Calculated properties

A 2D slab of InSbSeTe2 (+3% biaxial strain in its plane) was studied in PET-MAD-S 1.6+D3(BJ) (machine-learned potential) (remark: without LO-TO splitting), where its highest-frequency Γ mode without LO–TO splitting equals 174 cm-1.
ZnMn3N (Pm-3m, no. 221) was studied in BLYP (remark: not the ground state; doubtful; without LO-TO splitting), where its highest-frequency Γ mode without LO–TO splitting equals 600 cm-1.
Within MACE-MPA-0 (machine-learned potential), WHfO4 (Pc, no. 7) (remark: without LO-TO splitting) is found to have a highest-frequency Γ mode without LO–TO splitting of 622 cm-1.
Within PET-MAD-S 1.6 (machine-learned potential), Nb3WSi4 (Pm, no. 6) (remark: doubtful: it relaxed to a cell whose proportions differ from the given one's by over 8%; without LO-TO splitting) is found to have a highest-frequency Γ mode without LO–TO splitting of 460 cm-1.
Within AM05, antiperovskite SnCa3O (remark: without LO-TO splitting) is found to have a highest-frequency Γ mode without LO–TO splitting of 292 cm-1.
C14 Cr2Ta was studied in r2SCAN meta-GGA (remark: without LO-TO splitting), where its highest-frequency Γ mode without LO–TO splitting equals 393 cm-1.
As2Sn2O7 (Fd-3m) was studied in GGA-PBEsol (remark: without LO-TO splitting), where its highest-frequency Γ mode without LO–TO splitting equals 742 cm-1.
CuAl2 (P-3m1, no. 164) (+1% biaxial strain in the (0001) plane) was studied in DFT-LDA (remark: without LO-TO splitting), where its highest-frequency Γ mode without LO–TO splitting equals 348 cm-1.
ordered In0.5Ga0.5As (P3m1, no. 156) was studied in MACE-MPA-0 (machine-learned potential) (remark: without LO-TO splitting), where its highest-frequency Γ mode without LO–TO splitting equals 237 cm-1.
TaSnS2Te2 (Imm2) was studied in SevenNet-l3i5 (machine-learned potential) (remark: doubtful: it relaxed to a cell whose proportions differ from the given one's by over 8%; without LO-TO splitting), where its highest-frequency Γ mode without LO–TO splitting equals 311 cm-1.
In2Ga3AlN6 (P3m1) was studied in SevenNet-l3i5 (machine-learned potential) (remark: without LO-TO splitting), where its highest-frequency Γ mode without LO–TO splitting equals 723 cm-1.
Within PBE+D3(BJ), Pt3HfTe8 (C2/m, no. 12) (remark: without LO-TO splitting) is found to have a highest-frequency Γ mode without LO–TO splitting of 173 cm-1.
Within GGA-PBE, Bi2GaLaO6 (R3, no. 146) (remark: without LO-TO splitting) is found to have a highest-frequency Γ mode without LO–TO splitting of 554 cm-1.
Within GGA-PBE, MgZn3O4 (Amm2) (remark: without LO-TO splitting) is found to have a highest-frequency Γ mode without LO–TO splitting of 560 cm-1.
Within PET-OMAD-S (machine-learned potential), Ca2HgH6 (I4/mmm) (remark: without LO-TO splitting) is found to have a highest-frequency Γ mode without LO–TO splitting of 1283 cm-1.
Within SevenNet-l3i5 (machine-learned potential), ordered In0.5Al0.5P0.5Sb0.5 (Pmm2, no. 25) (remark: without LO-TO splitting) is found to have a highest-frequency Γ mode without LO–TO splitting of 365 cm-1.